{"formula": "Cd₃S₂Te", "sg": "C2", "xc": "PET-OMat-S (machine-learned potential)", "remark": "doubtful: the cell and its end members may not have kept one structure", "excess enthalpy over a mechanical mixture of P3121 CdTe and P3121 CdS [meV/atom]": 31.09}